Simulation summary

| formula | symmetry | case | theory | remark | result |
|---|---|---|---|---|---|
| hydroxylated (0001) surface of wurtzite ZnO with 5.6 bridging OH groups per nm² | - | Si atom (bonded to 3 H and N) of intact adsorbed trisilylamine, adsorbed at an areal density of 0.92/nm² | PBEsol ΔSCF on r2SCAN+rVV10 geometries | not checked against measurements; the slab has an unscreened polarization field; at best metastable, as a reacted form is lower; a bond of the surface opens | core-level Si 2p3/2 binding-energy shift (relative to Si bonded to 3 H and N in gaseous SiH3(NSi2H6)) -3.00 eV |
| O penetration into stepped Ir(211) | - | O overlayer of areal density 15.1 nm⁻² (11 atoms per cell), most weakly held atom penetrating from its optimal site no more than 2.15 Å beneath the surface to its optimal site 2.15 to 4.3 Å beneath it, remainder left adsorbed | rev-vdW-DF2 | not checked against measurements | overall barrier (without zero-point energy) 3.77 eV; zero-point correction to the barrier -0.05 eV; rate prefactor (300 °C) 1.3e+13 s⁻¹ |
| Mg-doped polar orthorhombic HfO₂ (Pca2₁) with Mg on 6.25% of cation sites and charge-compensating vacancies on 3.12% of O sites | - | (001)-oriented film at -2% epitaxial strain, biaxial, one Hf₃₀Mg₂O₆₂ special quasirandom structure, uniform switching in which polar layers become spacers and vice versa | HSE06 on r2SCAN+rVV10 geometries | - | calculated band gap (at the transition state) 5.64 eV |
| amorphous SiO2 with 4.1 F per nm² | - | C atom (bonded to 3 H and C; one of 2 alike) of intact adsorbed Hf(MeCp)2Me(OMe), coverage 0.69 per nm² | r2SCAN ΔSCF on r2SCAN+rVV10 geometries | its lab check passed, but had no case like this; one small patch, and a learned potential made the glass; the surface is metastable, as it has a lower form; partly dissociated, with a bond stretched by over 18% | core-level C 1s binding energy (from the vacuum level of the adsorbate-free surface, calibrated to one measured line) 290.73 eV |
| amorphous 2:1:2 indium-gallium-zinc oxide | - | 13 non-hydroxyl O atoms (those within 4 Å of the defect) at interstitial H (charge -1; as a hydroxyl; nearest metals In at 2.7 Å, Zn at 2.7 Å, Zn at 2.7 Å, Ga at 2.9 Å and Zn at 3.0 Å) | r²SCAN | not checked against measurements; a learned potential made the glass; metals trap two of the electrons, and in HSE06 such forms are almost never as stable as charge +1; includes a lasting rearrangement of the glass; without the cell's charged background, about 0.2 eV higher per unit of positive charge | mean initial-state O 1s binding-energy shift (relative to the same atoms without the defect) -0.13 eV |
| baddeleyite (zirconia) | - | As on the O site (As_O), threefold-coordinated O site, charge state +5, As relaxed off-site into an interstitial–vacancy-like configuration | r²SCAN | - | on-site force constant of As (softest direction) 16.1 eV/Å²; on-site force constant of As (intermediate direction) 22.0 eV/Å²; on-site force constant of As (stiffest direction) 40.9 eV/Å² |
| wurtzite AlN | P63mc | C on Al's site, charge 0, Cs symmetry, local vibrational mode: the 3rd highest of 3, mostly of atoms other than the defect's C, in a phonon gap | HSE06 at r2SCAN's lattice | its lab check passed, but had no case like this | harmonic wavenumber 596 cm-1 |
| W(110)(2×1)-O at half-monolayer coverage, threefold-hollow sites | - | recoil ejection of W from the surface, outward normal kick of 14.23 eV, W site with 10 W-W and 2 W-O bonds to the surface, 1.14 Å down from the uppermost atom, 1.13 nm² surface cell at 0 K, one trajectory | r2SCAN molecular dynamics | - | gain in potential energy (at 14.84 fs) 1.73 eV; gain in potential energy (at 27.92 fs) 3.28 eV; gain in potential energy (at 44.95 fs) 5.20 eV; gain in potential energy (at 62.92 fs) 5.87 eV; gain in potential energy (at 80.92 fs) 7.74 eV; gain in potential energy (at 104.92 fs) 10.05 eV |
| oxidation of the Ge–Si bond in the SiGe cluster model GeH₂(SiH₃)-SiH₃ by Br₂ in aqueous solution | - | oxidation in a single elementary step, 1 molar etchant, 3 more waters included explicitly | r2SCAN-D4/SMD//B3LYP-D4 | this method missed its lab check; ωB97M-V's barriers for Ge and SiGe are far above those from measured etch rates | Gibbs energy barrier at 25 °C (largest rise from the reactants or any minimum reached first) 69.4 kJ/mol; log10 of the Eyring rate per bond in s⁻¹ (25 °C, 1 mol/L of etchant) 0.6 |
| CH₃(ads) on (Co,Si)-terminated CoSi(100) (Si precoverage = 13.7 atoms/nm²) | - | simulation cell of 1.17 nm² in the surface plane | RPBE//rev-vdW-DF2 | the same calculation in rev-vdW-DF2 missed its lab check on clean surfaces | adsorption energy (negative if bound) -2.58 eV; change in adsorption energy from the clean surface (positive if weaker) -0.80 eV |
| Zr(NEtMe)4 adsorbed on hydroxylated bixbyite Y2O3(111), with 3.1 bridging OH per nm² | - | associative (non-dissociative) adsorption at 0.52 nm⁻² | r2SCAN+rVV10 | - | deformation energy of the surface 0.61 eV; deformation energy of the adsorbate 1.35 eV; interaction energy of the deformed adsorbate and surface -4.23 eV; nonlocal dispersion term of the adsorption energy -1.08 eV |
| amorphous In-Ga-O with In:Ga = 1:1 | - | O atom (neighbours Ga at 1.82 Å (which has 4 O), Ga at 2.08 Å (4 O), In at 2.15 Å (6 O), In at 2.27 Å (6 O); 2.36 Å from the defect) at an O vacancy (charge 0; the missing O was bonded to 1 In and 2 Ga; nearest metals In at 1.5 Å, Ga at 1.8 Å, Ga at 2.5 Å, Ga at 3.0 Å and Ga at 3.6 Å), 1 eV broadening applied, energy calibrant: measured ZnO peak | r2SCAN with half a core hole | not checked against measurements; a learned potential made the glass | peak cross-section of the O K-edge absorption (1st of 3 peaks) 1.33 Mb; peak cross-section of the O K-edge absorption (2nd of 3 peaks) 0.71 Mb; peak cross-section of the O K-edge absorption (3rd of 3 peaks) 0.52 Mb |
| α-gallium nitride | - | Cd–Cd defect pair (Cd_Ga–Cd_Ga), net magnetization 3 μB (q = +1), 2 μB (q = 0) | HISS | the spin is unsure; this method missed its lab check | transition level above valence band (+1/0) 0.28 eV; transition level below conduction band (+1/0) 3.78 eV |
| Ti(CH₃)Cl₃* + H* -> TiCl₃* + CH₄* on Si/Ti-terminated Ti₅Si₃ (0001) | - | - | r2SCAN+rVV10//rev-vdW-DF2 | this method puts whole depositions too far uphill; run without spin, with rev-vdW-DF2's change with spin added; the program warned about an electronic state | reaction energy (each species adsorbed separately) -0.05 eV |
| CO₂ adsorbed on the bare (110) facet of Ta | - | coverage 0.81 per nm², reacted: split into CO (on Ta) and O (on Ta), 1 C-O bond opened | r2SCAN+rVV10 | this method missed its lab check; other products may be lower | reactive adsorption energy from the gas (negative if exothermic) -5.50 eV |
| bare HfO₂(1̄11) (monoclinic) | - | reaction AlMe2(OiPr) → AlMe(OiPr)* + Me* (dissociative adsorption), periodic cell with a 1.31 nm² cross section | transition-state theory on RPBE//r2SCAN+rVV10 | r2SCAN+rVV10 missed its lab check on barriers; a lower path may exist | log10 of the rate constant of crossing the barrier in s⁻¹ (from the adsorbed state, 100 °C) 1.7; log10 of the rate constant of crossing the barrier in s⁻¹ (from the adsorbed state, 200 °C) 4.0; log10 of the rate constant of crossing the barrier in s⁻¹ (from the adsorbed state, 300 °C) 5.5; log10 of the rate constant of crossing the barrier in s⁻¹ (from the adsorbed state, 400 °C) 6.6 |